First-principles data

crystal & case & theory & remark & thermodynamic transition level ε(+2/+1) relative to the valence band maximum of amorphous In$_{2}$O$_{3}$ [eV] & trap level (+2/+1) below E$_{C}$ of a-In$_{2}$O$_{3}$ [eV] & thermodynamic transition level ε(+2/+1) relative to the valence band maximum of amorphous HfO$_{2}$ [eV] & trap level (+2/+1) below E$_{C}$ of a-HfO$_{2}$ [eV] & thermodynamic transition level ε(+1/0) relative to the valence band maximum of amorphous In$_{2}$O$_{3}$ [eV] & trap level (+1/0) below E$_{C}$ of a-In$_{2}$O$_{3}$ [eV] \\
\hline
interstitial O near the interface of amorphous HfO2 on amorphous In2O3 & 2.3 Å into the amorphous In2O3 from interface 2, bonded to 1 In + 1 O at charge +2, bonded to 3 In at charge -2 & HSE & one site in one model; the glass itself may hold the carrier; not converged with the cell's size; this method missed its lab check & 1.05 & 0.98 & 1.09 & 4.46 & 1.41 & 0.63 \\